DFT results

Formula & Theory & Remark & Work function Φ of the detached electrode [eV] & Unrelaxed interfacial separation energy per unit area [J/m^2] \\
\hline
WZn/amorphous HfO₂ stack & r2SCAN meta-GGA & a learned potential made the glass & 4.08 & 1.28 \\
AgY/amorphous ZrO₂ stack & r2SCAN meta-GGA & a learned potential made the glass & 3.09 & 3.65 \\
WSi on amorphous ZrO2 & r2SCAN meta-GGA & a learned potential made the glass & 4.66 & 1.66 \\
AuIr/amorphous Al₂O₃ stack & r2SCAN meta-GGA & a learned potential made the glass & 4.98 & 0.699 \\
Al₃Sb/amorphous HfO₂ stack & r2SCAN meta-GGA & a learned potential made the glass & 4.26 & 1.96 \\
Sb/amorphous Al₂O₃ stack & r2SCAN meta-GGA & a learned potential made the glass & 4.32 & 0.260 \\
Ru3La on amorphous HfO2 & r2SCAN meta-GGA & a learned potential made the glass & 2.59 & 2.35 \\
CaNb on amorphous HfO2 & r2SCAN meta-GGA & a learned potential made the glass & 2.90 & 2.76 \\
GaRu/amorphous HfO₂ stack & r2SCAN meta-GGA & a learned potential made the glass & 4.32 & 1.19 \\
ReTi/amorphous HfO₂ stack & r2SCAN meta-GGA & a learned potential made the glass & 3.53 & 3.73 \\
Ta3Be on amorphous ZrO2 & r2SCAN meta-GGA & a learned potential made the glass & 4.11 & 3.71 \\
LuRu/amorphous HfSiO₄ stack & r2SCAN meta-GGA & a learned potential made the glass & 2.86 & 2.18 \\